{"formula": "ordered Sc₀.₄Ga₀.₄Al₀.₂N", "sg": "#160", "xc": "r2SCAN+rVV10", "m_e* [m0]": 0.41}